compound; system; functional; remark; result
SiCl4 on SH/H-terminated Ge(100)-(2×1), one of each per dimer, with the SH groups all on one side of the dimer row; molecular adsorbate, areal density 0.78 nm⁻²; r²SCAN+rVV10; -; "Q_Bader(adsorbate), net -0.01 e; E_vac(after adsorption) − E_vac(before adsorption) -0.06 eV"
outward O diffusion at Cu(100); 1.7 O nm⁻², initial state: lowest-energy site 2.15–4.3 Å deep, final state: lowest-energy site ≤ 2.15 Å deep; r²SCAN+rVV10 on rescaled rev-vdW-DF2 geometries; -; overall energy barrier without zero-point correction 0.65 eV
SiBr4/TiSi(210) (Si termination, lattice parameters b < c < a); -; detailed balance with unit sticking on optB88-vdW//rev-vdW-DF2; the same calculation in rev-vdW-DF2 missed its lab check on binding energies; "lg(k_des/s⁻¹) at T = 200 °C 7.7; lg(k_des/s⁻¹) at T = 300 °C 9.2; lg(k_des/s⁻¹) at T = 400 °C 10.1"
otherwise clean silicon (001)-(2×1) surface; reaction H* + H* → H2(g) (recombinative desorption) at facing atoms of two dimer rows (Ge-H and Ge-H), slab model with a 2.36 nm² lateral cell; rev-vdW-DF2//r²SCAN+rVV10; "r2SCAN+rVV10 missed its lab check on barriers; a bare dimer is flat rather than buckled in some state; a state with two lone dangling bonds may have a lower, spin-polarized form"; "activation energy Ea 1.64 eV; reverse reaction barrier relative to the adsorbed product state 0.27 eV"
cyclo[CCHCHCHCHCH]* ⟶ cyclo[CCCHCHCHCH]* + H* on RuAl(100) with Al termination; -; RPBE//rev-vdW-DF2; not checked against measurements; reaction energy for separately adsorbed reactants and products 0.36 eV
gaseous Se(OH); name: hydroxoselenium; binary-encounter-Bethe (BEB) theory on Hartree-Fock orbitals with an ωB97M-V threshold; not checked against measurements; "total electron-impact ionization cross section at 10 eV 0.0946 Å²; total electron-impact ionization cross section at 12 eV 0.550 Å²; total electron-impact ionization cross section at 15 eV 1.26 Å²; total electron-impact ionization cross section at 20 eV 2.47 Å²; total electron-impact ionization cross section at 30 eV 4.15 Å²; total electron-impact ionization cross section at 50 eV 5.44 Å²"
AlN; H_N center, charge q = 0, off-site relaxation of H, quasi-interstitial beside the vacant site; hybrid DFT (HSE06); -; "on-site spring constant k_min of hydrogen in the most compliant direction 3.6 eV/Å²; middle eigenvalue of the on-site force-constant matrix of H 4.3 eV/Å²; on-site spring constant k_max of hydrogen in the direction of greatest stiffness 17.5 eV/Å²"
In-Zn-O in the amorphous phase (In:Zn at. ratio 1:3); nearest metal to an H on metal at an O vacancy holding two H (charge +2); DFT (r2SCAN); "such values missed their lab check; a learned potential made the glass"; "average absolute value of e²qQ/h (C_Q) for ⁶⁷Zn at 4 such sites occupied by zinc 16.7 MHz; lowest absolute value of C_Q(⁶⁷Zn) across 4 Zn-occupied sites 10.8 MHz; ⁶⁷Zn C_Q magnitude (max of 4 Zn sites) 24.4 MHz; 1σ spread in the magnitude of C_Q(⁶⁷Zn) across 4 Zn sites 5.7 MHz"